PbSn(PO4)2 (R-3), window: 120 400 by DFT (PBEsol) => frequency of the most intense Raman mode in the 120–400 cm⁻¹ range 375 cm⁻¹, absolute Raman efficiency of the dominant line in the 120–400 cm⁻¹ window 273.0 10⁻⁹ per cm and steradian, Raman efficiency summed over all non-longitudinal modes between 120 and 400 cm⁻¹ 396.7 10⁻⁹ per cm and steradian, peak area of the strongest Raman mode in the 120–400 cm⁻¹ region normalized to the area of the entire spectrum 44 %, highest Γ-point phonon frequency without LO–TO splitting 1124 cm⁻¹
LiGaS2 (lithium thiogallate) (I-42d), window: 120 400 by DFT (PBEsol) => frequency of the most intense Raman mode in the 120–400 cm⁻¹ range 279 cm⁻¹, absolute Raman efficiency of the dominant line in the 120–400 cm⁻¹ window 621.0 10⁻⁹ per cm and steradian, Raman efficiency summed over all non-longitudinal modes between 120 and 400 cm⁻¹ 1146.8 10⁻⁹ per cm and steradian, peak area of the strongest Raman mode in the 120–400 cm⁻¹ region normalized to the area of the entire spectrum 52 %, highest Γ-point phonon frequency without LO–TO splitting 381 cm⁻¹
Rb2KGe3Cl9 (P2_1/m), window: 120 400 by r2SCAN+rVV10 => frequency of the most intense Raman mode in the 120–400 cm⁻¹ range 248 cm⁻¹, absolute Raman efficiency of the dominant line in the 120–400 cm⁻¹ window 496.9 10⁻⁹ per cm and steradian, Raman efficiency summed over all non-longitudinal modes between 120 and 400 cm⁻¹ 933.3 10⁻⁹ per cm and steradian, peak area of the strongest Raman mode in the 120–400 cm⁻¹ region normalized to the area of the entire spectrum 48 %, highest Γ-point phonon frequency without LO–TO splitting 332 cm⁻¹
TiSnO4 (P2/c), window: 120 400 by DFT (r2SCAN) => frequency of the most intense Raman mode in the 120–400 cm⁻¹ range 321 cm⁻¹, absolute Raman efficiency of the dominant line in the 120–400 cm⁻¹ window 226.0 10⁻⁹ per cm and steradian, Raman efficiency summed over all non-longitudinal modes between 120 and 400 cm⁻¹ 588.1 10⁻⁹ per cm and steradian, area fraction of the most intense Raman band in the 120–400 cm⁻¹ range among all bands above 50 cm⁻¹ (excluding longitudinal modes) 19 %, highest Γ-point phonon frequency without LO–TO splitting 772 cm⁻¹
AlSbCl6 (P6_3) by r2SCAN+rVV10 (remark: with a line 86% as strong at 134 cm⁻¹) => frequency of the most intense Raman mode in the 120–400 cm⁻¹ range 366 cm⁻¹
Li2WO3(TeO3) (R3) by r2SCAN+rVV10 (remark: with a line 84% as strong at 255 cm⁻¹) => frequency of the most intense Raman mode in the 120–400 cm⁻¹ range 135 cm⁻¹
GeClF (P2_1/c), window: 120 400 by r2SCAN+D4 => frequency of the most intense Raman mode in the 120–400 cm⁻¹ range 301 cm⁻¹, absolute Raman efficiency of the dominant line in the 120–400 cm⁻¹ window 495.2 10⁻⁹ per cm and steradian, Raman efficiency summed over all non-longitudinal modes between 120 and 400 cm⁻¹ 876.8 10⁻⁹ per cm and steradian, area fraction of the most intense Raman band in the 120–400 cm⁻¹ range among all bands above 50 cm⁻¹ (excluding longitudinal modes) 36 %, highest Γ-point phonon frequency without LO–TO splitting 447 cm⁻¹
HgAlCl4 (P-1) by r2SCAN+rVV10 (remark: with a line 89% as strong at 155 cm⁻¹) => frequency of the most intense Raman mode in the 120–400 cm⁻¹ range 249 cm⁻¹
Ba4Zn(PO4)3 (P-3m1), window: 120 400 by DFT (r2SCAN) => frequency of the most intense Raman mode in the 120–400 cm⁻¹ range 158 cm⁻¹, absolute Raman efficiency of the dominant line in the 120–400 cm⁻¹ window 6.8 10⁻⁹ per cm and steradian, Raman efficiency summed over all non-longitudinal modes between 120 and 400 cm⁻¹ 24.2 10⁻⁹ per cm and steradian, peak area of the strongest Raman mode in the 120–400 cm⁻¹ region normalized to the area of the entire spectrum 4 %, highest Γ-point phonon frequency without LO–TO splitting 1182 cm⁻¹
KTh2V3O12 (I4_1/a), window: 120 400 by DFT (r2SCAN) (remark: with a line 83% as strong at 335 cm⁻¹) => frequency of the most intense Raman mode in the 120–400 cm⁻¹ range 346 cm⁻¹
Cs4(N3)3Br (P4/mbm) by DFT (r2SCAN) (remark: with a line 86% as strong at 125 cm⁻¹) => frequency of the most intense Raman mode in the 120–400 cm⁻¹ range 149 cm⁻¹
HgSnF6 (R-3) by DFT (r2SCAN) (remark: with a line 81% as strong at 247 cm⁻¹) => frequency of the most intense Raman mode in the 120–400 cm⁻¹ range 189 cm⁻¹
rhombohedral lanthanum oxyfluoride (R-3m), window: 120 400 by DFT (PBEsol) => frequency of the most intense Raman mode in the 120–400 cm⁻¹ range 374 cm⁻¹, absolute Raman efficiency of the dominant line in the 120–400 cm⁻¹ window 267.8 10⁻⁹ per cm and steradian, Raman efficiency summed over all non-longitudinal modes between 120 and 400 cm⁻¹ 436.6 10⁻⁹ per cm and steradian, peak area of the strongest Raman mode in the 120–400 cm⁻¹ region normalized to the area of the entire spectrum 52 %, highest Γ-point phonon frequency without LO–TO splitting 453 cm⁻¹
MgGe2O4 (P2/m) by DFT (r2SCAN) (remark: with a line 81% as strong at 127 cm⁻¹) => frequency of the most intense Raman mode in the 120–400 cm⁻¹ range 255 cm⁻¹
CaCl2F8 (P4/mcc) by DFT (r2SCAN) (remark: with a line 85% as strong at 393 cm⁻¹) => frequency of the most intense Raman mode in the 120–400 cm⁻¹ range 163 cm⁻¹
TiO(SO4) (titanyl sulfate) (P4/n) by r2SCAN+rVV10 (remark: with a line 97% as strong at 358 cm⁻¹) => frequency of the most intense Raman mode in the 120–400 cm⁻¹ range 287 cm⁻¹
Ca2PbCl6 (P-31m), window: 120 400 by DFT (PBEsol) => frequency of the most intense Raman mode in the 120–400 cm⁻¹ range 181 cm⁻¹, absolute Raman efficiency of the dominant line in the 120–400 cm⁻¹ window 148.5 10⁻⁹ per cm and steradian, Raman efficiency summed over all non-longitudinal modes between 120 and 400 cm⁻¹ 289.9 10⁻⁹ per cm and steradian, peak area of the strongest Raman mode in the 120–400 cm⁻¹ region normalized to the area of the entire spectrum 51 %, highest Γ-point phonon frequency without LO–TO splitting 237 cm⁻¹
SnPO3 (P2_1/c), window: 120 400 by DFT (r2SCAN) (remark: with a line 86% as strong at 311 cm⁻¹) => frequency of the most intense Raman mode in the 120–400 cm⁻¹ range 279 cm⁻¹
KIO2F2 (potassium difluoroiodate) (Pca2_1), window: 120 400 by r2SCAN+rVV10 => frequency of the most intense Raman mode in the 120–400 cm⁻¹ range 318 cm⁻¹, absolute Raman efficiency of the dominant line in the 120–400 cm⁻¹ window 78.7 10⁻⁹ per cm and steradian, Raman efficiency summed over all non-longitudinal modes between 120 and 400 cm⁻¹ 372.8 10⁻⁹ per cm and steradian, peak area of the strongest Raman mode in the 120–400 cm⁻¹ region normalized to the area of the entire spectrum 6 %, highest Γ-point phonon frequency without LO–TO splitting 849 cm⁻¹